{"formula": "AgGa3As2Te2", "sg": "P-4m2", "xc": "HSE06", "formation energy [eV per atom]": -0.40}
{"formula": "BiMg2AsO6", "sg": "No. 63", "xc": "PBEsol", "formation energy [eV per atom]": -1.94}
{"formula": "MoW3NbC5", "sg": "No. 156", "xc": "r2SCAN", "formation energy [eV per atom]": -0.23}
{"formula": "CaMgBiI", "sg": "R-3m", "xc": "LDA", "remark": "doubtful: it includes the strain energy of another functional's geometry", "formation energy [eV per atom]": -1.11}
{"formula": "HfGeO4", "sg": "I41/amd", "xc": "mBEEF", "formation energy [eV per atom]": -2.85}
{"formula": "WSiC2", "sg": "No. 31", "xc": "PBEsol", "formation energy [eV per atom]": 0.33}
{"formula": "Cd4BeS2Se3", "sg": "No. 44", "xc": "AM05", "remark": "doubtful: it includes the strain energy of another functional's geometry", "formation energy [eV per atom]": -0.57}
{"formula": "LaMg2Zn2", "sg": "I4/mmm", "xc": "MS2", "remark": "doubtful: it includes the strain energy of another functional's geometry", "formation energy [eV per atom]": -0.21}
{"formula": "Y2PtAg", "sg": "Amm2", "xc": "PET-OMat-S (machine-learned potential)", "formation energy [eV per atom]": -0.81}
{"formula": "Ge4SSe2Te", "sg": "R3m", "xc": "PET-MAD-S 1.6 (machine-learned potential)", "formation energy [eV per atom]": -0.12}
{"formula": "gallium(III) nitride", "xc": "r²SCAN+D3(BJ)", "remark": "doubtful: it includes the strain energy of another functional's geometry", "formation energy [eV per atom]": -0.66, "experiment": "formation enthalpy -37.7 kcal/mol (N2 equilibrium pressure)"}
{"formula": "AgYSrSe3", "sg": "No. 12", "xc": "WC", "remark": "doubtful: it includes the strain energy of another functional's geometry", "formation energy [eV per atom]": -1.62}
{"formula": "IrKSe2", "sg": "No. 160", "xc": "mBEEF", "formation energy [eV per atom]": -0.63}
{"formula": "PtNb2Si2", "sg": "No. 71", "xc": "HSE06", "formation energy [eV per atom]": -0.86}
{"formula": "NiSc2As", "sg": "No. 38", "xc": "HSE06", "formation energy [eV per atom]": -1.05}
{"formula": "AlGa2InAs4", "sg": "No. 111", "xc": "PET-MAD-S 1.6 (machine-learned potential)", "formation energy [eV per atom]": -0.45}